Computed values

amorphous Al2O3 with a surface OH density of 7.2 nm⁻², surface O atom (bonded to H, and to C of the adsorbate; 1.6 Å above the adsorbate-free surface's top heavy atom) beside reacted CO2 (turned into CHO3 (with OH from the slab, on Al)), coverage 0.90 per nm²; HSE06 ΔSCF on r²SCAN+rVV10 geometries (remark: one small patch, and a learned potential made the glass; the surface is metastable, as it has a lower form; other products may be lower); O 1s XPS binding energy referred to the vacuum level of the surface before adsorption and calibrated to a single measured peak: 539.52 eV; binding energy offset of the oxygen 1s photoemission peak from the substrate's own peak: 3.53 eV
AlN(0001) surface with 3/4 of the topmost Al atoms terminated by OH and the remaining 1/4 by H2O, surface O atom (bonded to 2 H and Al; donating an H bond to Cl, donating an H bond to O; level with the adsorbate-free surface's top heavy atom) beside intact adsorbed HfCl4, coverage 1.00 per nm²; PBEsol ΔSCF on r²SCAN+rVV10 geometries (remark: its lab check passed, but had no case like this; the slab has an unscreened polarization field; the surface is metastable, as it has a lower form; the slab's own field lowers the top's lines by roughly 0.55 eV against the substrate's; at best metastable, as a reacted form is lower; a bond of the surface opens); O 1s XPS binding energy referred to the vacuum level of the surface before adsorption and calibrated to a single measured peak: 537.63 eV
SiO2(101) (α-cristobalite, single SiOH: 4.9 nm⁻²), surface O atom (bonded to Si, and to Si of the adsorbate; 0.4 Å below the adsorbate-free surface's top heavy atom) beside the adsorbed product of the step O-SiPh(OMe)2* + H2O → O-SiPh(OH)(OMe)* + MeOH (earlier: SiPh(OMe)3 binds at O-H and loses OMe as MeOH), coverage 0.61 per nm²; r²SCAN ΔSCF on r²SCAN+rVV10 geometries (remark: its lab check passed, but had no case like this; the product may have lower forms); O 1s XPS binding energy referred to the vacuum level of the surface before adsorption and calibrated to a single measured peak: 537.79 eV; binding energy offset of the oxygen 1s photoemission peak from the substrate's own peak: -0.18 eV; O 1s core-level shift excluding final-state screening, relative to the same line of the substrate: -0.06 eV; O 1s final-state shift vs. the substrate line: -0.12 eV
bare hexagonal La2O3(0001), O atom (in ClMoO2; bonded to Mo, and to La of the surface; one of 2 alike) of the adsorbed product of the step MoO2Cl2 → MoO2Cl* + Cl*, coverage 0.83 per nm²; HSE06 ΔSCF on r²SCAN+rVV10 geometries (remark: its lab check passed, but had no case like this; the product may have lower forms; a little less sure, as it converged slowly); O 1s XPS binding energy referred to the vacuum level of the surface before adsorption and calibrated to a single measured peak: 534.34 eV